DFT results

r2SCAN+rVV10 run on amorphous Ta31Hf28Ti21Ge20 oxide (remark: a learned potential made the glass) finished: mean Born charge (Ge) = 3.91 e, mean Born charge (Hf) = 5.07 e, mean Born charge (O) = -2.33 e, mean Born charge (Ta) = 5.82 e, mean Born charge (Ti) = 4.85 e